Simulation summary

TiF₄ + Si₂H₆ → TiHF₃ + SiH₃SiH₂F (gas-phase ligand exchange); PW6B95-D3(BJ)//ωB97X-D3(BJ) (remark: not checked against measurements); H(products) − H(reactants) at 298 K 79.2 kJ/mol
H interstitial near the Ge(001) interface with GeO₂, d = 0.8 Å from interface 1 into a-GeO₂, bonding: 1 O (q = +1), 1 O (q = -1); HSE06 (remark: one site in one model; the H stays a proton, with its electrons on the stack's own atoms; this method missed its lab check); Fermi-contact term A_iso for Ge-73, atom of highest spin density, q = 0 -301.9 MHz
the gas-phase protolysis WF6 + CH3OH → W(CH3O)F5 + HF; ωB97X-D3(BJ); entropy of reaction at 298 K and 1 bar 6.4 J/(mol K); reaction zero-point energy change ΔE_ZPE -5.7 kJ/mol
H₂O/Cl/Si₀.₅Ge₀.₅(100)-(2×1) with 1 ML Cl, i.e. one Cl per surface dimer atom, intact molecule, surface coverage 0.82 nm^-2; r²SCAN+rVV10 (remark: one random arrangement of the alloy); surface deformation energy 0.08 eV; distortion energy of the adsorbate, E_dist,ads 0.01 eV; adsorbate-surface interaction energy E_int at the adsorbed geometry -0.62 eV; adsorption energy contribution from nonlocal vdW correlation -0.16 eV; ΔE_ZPE on adsorption 0.08 eV; highest harmonic ν̃ of the adsorbate 3698 cm^-1